Calculated properties

With transition-state theory on optB88-vdW//r²SCAN+rVV10, we obtain for the reaction O-H* + HfCl4 → O-HfCl3* + HCl at a full inhibitor layer of benzoic acid (bound by PhCOOH + OH* → C7H5O2* + H2O; 3.4 per nm²) on amorphous SiO$_{2}$ film surface with an areal OH density of 4.1/nm² (1.45 nm² cell, gas at 10 Pa) (remark: not checked against measurements; one patch of a glass that a learned potential made; the slab has a lower form; with estimated vibrations) a log10 of the site-normalised net rate (s⁻¹) at 150 °C, parallel reactions not considered of -10.0, a log10 of the site-normalised net rate (s⁻¹) at 250 °C, parallel reactions not considered of -8.3 and a log10 of the site-normalised net rate (s⁻¹) at 350 °C, parallel reactions not considered of -7.1.
Calculations on the reaction Cl* + MoF6 → F* + MoF5Cl on β-Si3N4(0001) with 6.0 Cl and 6.0 NH per nm² (1.50 nm² cell, gas at 10 Pa) with transition-state theory on rev-vdW-DF2//r²SCAN+rVV10 (remark: this method missed its lab check on sticking probabilities; with estimated vibrations) yield a log10 of the site-normalised net rate (s⁻¹) at 150 °C, parallel reactions not considered of -19.9, a log10 of the site-normalised net rate (s⁻¹) at 250 °C, parallel reactions not considered of -16.2, a log10 of the site-normalised net rate (s⁻¹) at 350 °C, parallel reactions not considered of -13.6 and a log10 of the site-normalised net rate (s⁻¹) at 450 °C, parallel reactions not considered of -11.7.
Calculations on the reaction [C4H9S]* + MoO2Cl2 → Cl* + [C4H9S]MoO2Cl at a full inhibitor layer of butanethiol (bound by BuSH + NH2* → C4H9S* + NH3; 3.4 per nm²), less one molecule per cell, on (NH$_{2}$ + H)/Si(100)-(2×1) (1 NH$_{2}$ and 1 H per dimer, all NH$_{2}$ on the same side of the row) (1.18 nm² cell, gas at 10 Pa) with transition-state theory on HSE06-D3(BJ)//r²SCAN+rVV10 (remark: not checked against measurements; with estimated vibrations) yield a log10 of the site-normalised net rate (s⁻¹) at 250 °C, parallel reactions not considered of -2.3, a log10 of the site-normalised net rate (s⁻¹) at 400 °C, parallel reactions not considered of -1.7 and a log10 of the site-normalised net rate (s⁻¹) at 550 °C, parallel reactions not considered of -1.6.
Calculations on the reaction MoO2Cl2 → MoO2Cl* + Cl* at a full inhibitor layer of benzoic acid (bound by PhCOOH → C7H5O2* + ½ H2; 2.0 per nm²), less one molecule per cell, on bare Mo(110) (1.54 nm² cell, gas at 10 Pa) with transition-state theory on r²SCAN+rVV10 (remark: not checked against measurements; the product can fall back, so it assumes a further step that takes 1 s; with estimated vibrations) yield a log10 of the site-normalised net rate (s⁻¹) at 250 °C, parallel reactions not considered of -0.2, a log10 of the site-normalised net rate (s⁻¹) at 400 °C, parallel reactions not considered of -0.2 and a log10 of the site-normalised net rate (s⁻¹) at 550 °C, parallel reactions not considered of -0.1.